Computed values

polar orthorhombic HfO2 (space group 29) with cation-site In at 18.8% and compensating O vacancies on 4.69% of the O sublattice, zero stress, one Hf26In6O61 special quasirandom structure (SQS)
functional: r²SCAN+rVV10
mean net Bader charge of In: 2.00 e
mean net Bader charge of Hf: 2.73 e
mean net Bader charge of O: -1.36 e

P21/c monoclinic phase of Hf0.5Zr0.5O2 with In dopants on 6.25% of cation sites and Ta co-dopants on 6.25%, zero stress, one Hf14Zr14In2Ta2O64 special quasirandom structure (SQS)
functional: r²SCAN+rVV10
mean net Bader charge of In: 2.04 e
mean net Bader charge of Hf: 2.72 e
mean net Bader charge of Zr: 2.68 e
mean net Bader charge of Ta: 3.04 e
mean net Bader charge of O: -1.34 e

a-In-Ga-Zn-O with an In:Ga:Zn atomic ratio of 2:1:3
functional: r2SCAN
remark: a learned potential made the glass
mean In Bader charge: 1.93 e
mean Ga Bader charge: 1.93 e
mean Zn Bader charge: 1.30 e
mean O Bader charge: -1.29 e